Computed values

With r2SCAN, we obtain for T2-Nb5SiB2 a net spin moment of 0.0 μB/atom.

With r2SCAN, we obtain for HfNiSi2 (P4/nmm) a ΔH_f of -0.6 eV/atom.